{"formula": "clean Cu(110) surface after addition of 8.4 Cl/nm²", "case": "recoil ejection of CuCl from the surface, CuCl kicked as a unit along the outward surface normal, shared ligands included, bound by 7 Cu-Cu, 1 Cu-Cl and 2 Cl-Cu bonds, Cu 1.82 Å below the topmost atom, 0.72 nm² supercell, T = 0 K, one 5.587 eV recoil trajectory", "xc": "r²SCAN molecular dynamics", "attractive force drawing CuCl back to the surface after 141.97 fs [eV/Å]": 0.92, "attractive force drawing CuCl back to the surface after 167.93 fs [eV/Å]": 0.85, "attractive force drawing CuCl back to the surface after 203.66 fs [eV/Å]": 0.75, "attractive force drawing CuCl back to the surface after 243.84 fs [eV/Å]": 0.27}